First-principles data

Q: What does optB88-vdW//rev-vdW-DF2 give for an adlayer of atomic H on Ir(211) (1.09 nm² cell)?
A: The average formation energy per adsorbate at a coverage of 0.9 nm⁻², relative to gas-phase H2 is -0.71 eV, the average formation energy per adsorbate at a coverage of 5.5 nm⁻², relative to gas-phase H2 is -0.75 eV, the average formation energy per adsorbate at a coverage of 9.1 nm⁻², relative to gas-phase H2 is -0.60 eV, the average formation energy per adsorbate at a coverage of 11.0 nm⁻², relative to gas-phase H2 is -0.57 eV, the average formation energy per adsorbate at a coverage of 12.8 nm⁻², relative to gas-phase H2 is -0.52 eV and the average formation energy per adsorbate at a coverage of 14.6 nm⁻², relative to gas-phase H2 is -0.48 eV.

Task: estimate the ωB97X-D3(BJ) result for gaseous InBr3(thf)⁺ (doublet, cation of: tribromo(tetrahydrofuran)indium).
Answer: In Hirshfeld charge 0.59 e, least positive Hirshfeld partial charge among the bromine atoms -0.09 e, highest q_Hirshfeld among the Br atoms 0.06 e, Hirshfeld charge on the tetrahydrofuran ligand 0.38 e, net Hirshfeld spin population at the In site 0.01 and lowest Hirshfeld spin population among the bromine atoms 0.00

Task: estimate the r2SCAN + Landauer transport result for the MnP-type NiSi 77° (1 0 0)/(3 -2 6) asymmetric GB (remark: this method missed its lab check on pure metals' clean boundaries; a form of nearly equal energy has another resistance; may not be converged).
Answer: resistance-area product 2.34 fΩ m², average reflection probability R for electrons incident from the (1 0 0) grain 60.8 %, average reflection probability R for electrons incident from the (3 -2 6) grain 56.3 % and Landauer conductance per unit cross-sectional area 0.2505 ×10¹⁵ S/m²

Q: What does hybrid DFT (HSE06) give for a Si atom (bonded to 3 O at 1.62 to 1.65 Å; 0.0 Å from the defect's centre; 3.6 Å into the amorphous SiO2 from the interface) at a Si dangling bond (backed by three O) (charge 0; spin moment 1 μB; 3.6 Å into the amorphous SiO2 from the interface) in a stack of SiO2/strained-Si0.75Ge0.25(001) (in-plane lattice constant of Si) (remark: one small model of the interface; the alloy is an ordered stand-in)?
A: The IAO partial charge on Si in the ground state is 1.40 e.

Task: estimate the ωB97M-V without VV10//ωB97X-D3(BJ) result for gaseous MoSCl2 (name: dichlorosulfidomolybdenum).
Answer: total dipole moment 0.73 D

Task: estimate the hybrid DFT (HSE06) result for a single N-for-O substitution in an amorphous oxide with cation composition In:Ga:Zn = 2:2:1 (O site, first coordination shell in the undefected structure: 2 Ga (1.86, 1.92 Å) + 1 In (2.17 Å)) (remark: a learned potential made the glass; not checked against measurements, and a related check on crystals missed; the RPA puts such levels lower in energy; one site in one model).
Answer: (−/+) charge transition level below the CBM 1.11 eV

Q: What does DFT (PBEsol) give for MoPt2 in Immm, No. 71 (remark: not checked against measurements; the lattice has imaginary phonons at 295 K in one or more functionals)?
A: The G/A (ballistic) across (111) is 1.08 ×10¹⁵ S/m² and the average Sharvin conductance per unit area over all plane orientations is 0.908 ×10¹⁵ S/m².

Task: estimate the DFT (PBEsol) result for zinc blende AlN with In on 50% of the cation sites (stress-free, one quasi-random Al24In24N48 cell) (remark: not checked against measurements).
Answer: energy referenced to the wurtzite polymorph 12.2 meV per formula unit

Task: estimate the r2SCAN+rVV10 result for bis(ethylcyclopentadienyl)ruthenium adsorbed on a full inhibitor layer of benzenethiol (bound by PhSH → C6H5* + S* + ½ H2; 1.9 per nm²) on bare Ru(0001) slab (simulation cell cross-section 1.57 nm²).
Answer: d(H_mol···S_inh), shortest 2.82 angstrom, height of the precursor Ru atom above the topmost heavy atom of the undisturbed layer 3.3 angstrom and net QTAIM (Bader) charge of the adsorbed species -0.01 e

Task: estimate the LAK on r2SCAN geometries result for a Zn atom (neighbours O at 1.96, 1.99 and 2.01 Å; H at 1.78 Å; nearest metal Zn at 2.80 Å; 1.78 Å from the defect) at an O vacancy holding one H (charge +1; as H on metal; the missing O was bonded to 1 In and 3 Zn; nearest metals In at 1.9 Å, Zn at 2.0 Å, Zn at 2.0 Å, Zn at 2.3 Å and Zn at 3.4 Å) in amorphous ternary oxide containing indium and zinc in a mole ratio of 1 to 3 (remark: such values missed their lab check; a learned potential made the glass; includes a lasting rearrangement of the glass).
Answer: C_Q (e²qQ/h) of ⁶⁷Zn 14.8 MHz and EFG asymmetry parameter η 0.27

Task: estimate the r2SCAN+rVV10 result for C2H6 adsorbate on the clean (110) surface of molybdenum (not dissociated, surface concentration 0.89E14 cm-2).
Answer: net QTAIM charge of the adsorbate -0.05 e and adsorbate-induced work function change -0.46 eV

Task: estimate the r2SCAN molecular dynamics result for a recoiling N atom in AlN in P63mc (wurtzite structure, bonded to 4 Al, 192-atom cell at 0 K, kicked along [0.11 0.08 -0.19 -1], 10° from pointing at a bonded neighbour, on a line that passes 0.3 Å from the Al atom 1.9 Å ahead, one trajectory after a recoil of 51.4 eV).
Answer: PKA kinetic energy at t = 2.54 fs 40.42 eV, PKA kinetic energy at t = 3.41 fs 27.12 eV, PKA kinetic energy at t = 5.44 fs 5.20 eV, PKA kinetic energy at t = 8.32 fs 11.68 eV, PKA kinetic energy at t = 12.07 fs 10.90 eV and PKA kinetic energy at t = 17.76 fs 6.62 eV

Task: estimate the hybrid DFT (HSE06) result for interstitial sodium diffusion in HfZrO4 in Pc, No. 7 (an ordered alloy, path: the lowest for long-range travel along one line, charge +1) (remark: not checked against measurements).
Answer: activation energy for migration 2.21 eV

Task: estimate the optB88-vdW//r2SCAN+rVV10 result for the reaction SiMe2(nOct)(NMe2) → C12H28NSi* + H* (by C-H scission; SiMe2(nOct)(NMe2) = (dimethylamino)dimethyl(octyl)silane) on bare Cu(111) slab (simulation cell cross-section 1.48 nm²) (remark: not checked against measurements).
Answer: annealed-surface reaction energy, separated reactants to adsorbed products -1.06 eV

Task: estimate the r2SCAN-D4//ωB97X-D3(BJ) result for the gas-phase dissociative ionization e⁻ + Mo(NtBu)2Me2 → Mo(NtBu)Me2 + NtBu⁺ (rearranged) + 2 e⁻ (remark: not checked against measurements; the double hybrid and the other functionals disagree).
Answer: thermochemical threshold at 0 K 10.98 eV

Q: What does ωB97M-V/SMD//B3LYP-D4 give for the intermediate in the aqueous cleavage of the Si-N bond of Si(OH)3-N(CH3)2 (a cluster model of SiCN) by water (3 further explicit waters, in pure water, associative path; at this point: adduct)?
A: The WBI(Si–N_leaving) is 0.39, the IAO atomic charge at the Si centre is 1.85 e and the leaving N atom charge (IAO) is -0.47 e.

Task: estimate the rev-vdW-DF2 result for Ta(CH3OH)(CH3O)3N/ε-TaN(10-11) (N-terminated surface).
Answer: shortest Ta–N bond length between adsorbate and surface 2.09 angstrom, minimum Ta(ads)-Ta(surf) bond distance 2.94 angstrom, shortest O–Ta bond length between adsorbate and surface 2.07 angstrom, shortest N–Ta bond length between adsorbate and surface 2.02 angstrom, length of the longest Ta-O bond within the adsorbed species 2.21 angstrom and length of the longest C-O bond within the adsorbed species 1.45 angstrom

Q: What does CCSD(T)//ωB97X-D3(BJ) give for the dissociative attachment process e + InCl3(AsH3) → Cl⁻ + InCl2(AsH3) in the gas phase (remark: not checked against measurements)?
A: The thermochemical threshold at 0 K is 0.39 eV.

Q: What does scalar-relativistic PBE0 give for a single gas-phase pair of neutral P and Se atoms (lowest-energy electronic solution found, head-on encounter, energy as ECM) (remark: not checked against measurements)?
A: The closest-approach distance at 1 eV is 1.611 angstrom, the closest-approach distance at 3 eV is 1.555 angstrom, the closest-approach distance at 10 eV is 1.430 angstrom, the closest-approach distance at 30 eV is 1.244 angstrom, the closest-approach distance at 100 eV is 0.973 angstrom and the closest-approach distance at 300 eV is 0.722 angstrom.

Q: What does DFT (r2SCAN) give for Ta in Im-3m, No. 229 (stretched along [111] with all other stress components relaxed to a constant 8 GPa hydrostatic pressure, stress and strain in excess of their hydrostatic values)?
A: The lateral strain ε_lat normal to the plane containing the load axis and [1-10] at 1% longitudinal tensile strain is -0.3 %, the lateral strain ε_lat normal to the plane containing the load axis and [1-10] at 2.5% longitudinal tensile strain is -0.8 %, the lateral strain ε_lat normal to the plane containing the load axis and [1-10] at 5% longitudinal tensile strain is -1.6 %, the lateral strain ε_lat normal to the plane containing the load axis and [1-10] at 7.5% longitudinal tensile strain is -2.4 %, the lateral strain ε_lat normal to the plane containing the load axis and [1-10] at 8.8% longitudinal tensile strain is -3.0 % and the lateral strain ε_lat normal to the plane containing the load axis and [1-10] at 10% longitudinal tensile strain is -3.5 %.

Task: estimate the LAK ΔSCF on r2SCAN geometries result for a Ga atom (neighbours O at 1.89, 1.89, 1.93 and 1.97 Å; H at 1.65 Å; nearest metal Ga at 3.00 Å; 1.65 Å from the defect) at interstitial H (charge -1; as H on metal; nearest metals Ga at 1.7 Å, Ga at 2.2 Å, In at 2.3 Å, In at 2.9 Å and Ga at 3.1 Å) in amorphous ternary oxide containing indium and gallium in a mole ratio of 1 to 1 (remark: not checked against measurements; a learned potential made the glass; usually not the lowest form at this charge; includes a lasting rearrangement of the glass; without the cell's charged background, about 0.2 eV higher per unit of positive charge).
Answer: Ga 2p binding energy relative to the average for gallium in the defect-free film -0.63 eV

Q: What does r2SCAN + T-matrix and Boltzmann transport give for N on Ge's site in zinc-blende GeSi in F-43m (ordered model, charge -1, N relaxed off the site, no free-carrier scattering, 1e20 defects/cm³) (remark: this method missed its lab check on dopants that give free carriers; the real, disordered material conducts heat much less well; its structure depends on the supercell's size)?
A: The lattice thermal conductivity at 300 K with a boundary scattering length of 20 nm is 6.82 W m⁻¹ K⁻¹, the lattice thermal conductivity at 300 K with a boundary scattering length of 100 nm is 12.2 W m⁻¹ K⁻¹ and the lattice thermal conductivity at 300 K with a boundary scattering length of 1000 nm is 18.1 W m⁻¹ K⁻¹.

Task: estimate the r2SCAN-D4//ωB97X-D3(BJ) result for gaseous TaEtCl3⁻ (triplet, anion of: trichloro(ethyl)tantalum) (remark: the singlet is spin-contaminated, so the true gap may differ much; a ground state's spin is unsure).
Answer: singlet–triplet electronic energy gap (ES − ET) 0.12 eV

Task: estimate the CCSD(T)//ωB97X-D3(BJ) result for the metathesis reaction TaI5 + Zn(C2H5)2 → Ta(C2H5)I4 + Zn(C2H5)I in the gas phase (remark: not checked against measurements).
Answer: heat of reaction ΔH at 298 K -60.5 kJ mol⁻¹

Q: What does a mean-field microkinetic model on rev-vdW-DF2 (worse than guessing on published processes) give for thermally activated ALD of MoSi2 on the silicon-terminated (10-11) plane of its hexagonal form, dosing MoF6 and then SiH4 (doses: 10 Pa for 2 s then 100 Pa for 10 s, with 5 s purges) (remark: this model missed its lab check; some by-products' volatility is assumed; saturation is unsure, as dense layers rebuild the surface; self-limited growth; the amount may depend on the film's assumed reach)?
A: The net growth per cycle of molybdenum at a deposition temperature of 200 °C is 8.7 atoms/nm², the net growth per cycle of silicon at a deposition temperature of 200 °C is 18 atoms/nm², the net growth per cycle of molybdenum at a deposition temperature of 300 °C is 14 atoms/nm², the net growth per cycle of silicon at a deposition temperature of 300 °C is 27 atoms/nm², the net growth per cycle of molybdenum at a deposition temperature of 400 °C is 15 atoms/nm² and the net growth per cycle of silicon at a deposition temperature of 400 °C is 30 atoms/nm².

Task: estimate the rev-vdW-DF2 result for cyclo[CH2CH2CH2CH2CH2] on the Si termination of IrSi(011) (axis setting b < a < c) (remark: this method missed its lab check).
Answer: binding energy to the surface (negative if bound) -0.50 eV and formation energy with CH4(g) and H2(g) as reference states 2.96 eV

Task: estimate the PBE0-D3(BJ)//ωB97X-D3(BJ) result for the gas-phase reaction SiCl3(CH2CH2CH3) + Si(OH)(NH2)3 → Si(NH2)3(OSiCl2(CH2CH2CH3)) + HCl (second reactant: a molecular model of a silanol on nitride; surface modeled: silicon nitride) (remark: not checked against measurements).
Answer: heat of reaction ΔH at 298 K -37.8 kJ mol⁻¹

Q: What does RPBE//r2SCAN+rVV10 give for the ligand transfer F* + AlCl(CH3)2 → Cl* + AlF(CH3)2, which hands Cl to a top Al atom (originally bonded to 3 O and 3 F) on F-terminated α-Al2O3(0001) (15.3 F/nm²) (1.37 nm^2 surface supercell) (remark: r2SCAN+rVV10 missed its lab check on barriers; a surface atom is also pulled from its site; the product has a lower form)?
A: The overall activation energy with desorption included, taken as the largest climb from any state to a later one is 1.75 eV.

Task: estimate the HSE06 (relaxed in HSE06) + transition-state theory with r2SCAN prefactors result for H interstitial in amorphous InGaZnO4 (cooling rate 3 K/ps) (168-atom model no. 8) (remark: a learned potential made the glass; the activation energy is too high, to judge by measurements).
Answer: Ea from an Arrhenius fit of the defect diffusivity over 100–400 °C, charge state +1 1.29 eV and log10 of the pre-exponential factor of the diffusion coefficient in cm²/s, q = +1, from 100 to 400 °C -1.7

Q: What does scalar-relativistic ωB97M-V give for a single gas-phase pair of neutral Na and Zn atoms (state: lowest found, energy reference: free atoms) (remark: not checked against measurements)?
A: The interaction energy at a separation of 0.15 Å is 11040.6 eV, the interaction energy at a separation of 0.2 Å is 6324.6 eV, the interaction energy at a separation of 0.25 Å is 4042.2 eV, the interaction energy at a separation of 0.3 Å is 2656.2 eV, the interaction energy at a separation of 0.35 Å is 1789.9 eV and the interaction energy at a separation of 0.4 Å is 1246.3 eV.

Q: What does scalar-relativistic MP2 give for a single gas-phase pair of neutral Te and Pb atoms (lowest-energy electronic solution found, head-on encounter, energy as ECM) (remark: not checked against measurements; lacks spin-orbit coupling, which matters here)?
A: The closest-approach distance at 1 eV is 2.021 angstrom, the closest-approach distance at 3 eV is 1.951 angstrom, the closest-approach distance at 10 eV is 1.797 angstrom, the closest-approach distance at 30 eV is 1.579 angstrom and the closest-approach distance at 100 eV is 1.300 angstrom.

Q: What does LAK on r2SCAN geometries give for an In atom (bonded to 5 O; 3.42 Å from the defect) at an O vacancy holding one H (charge +1; as H on metal; the missing O was bonded to 4 In; nearest metals In at 2.0 Å, In at 2.4 Å, In at 2.5 Å, In at 2.6 Å and In at 3.2 Å) in amorphous ternary oxide containing indium and gallium in a mole ratio of 3 to 1 (remark: such values missed their lab check, which had only other elements; a learned potential made the glass)?
A: The ¹¹⁵In quadrupolar coupling constant C_Q is 278 MHz.